Calculated properties

crystal & system & method & Bader charge of the reacting Ru atom at the transition state [e] & Bader charge of the reacting C atom at the transition state [e] & Bader charge of the reacting H atom at the transition state [e] \\
\hline
bare Ru(0001) surface & reaction iPrOH → C3H7O* + H* (by C-H scission; iPrOH = isopropanol), lateral cell area: 1.01 nm² & r²SCAN+rVV10 & 0.07 & -0.16 & -0.03 \\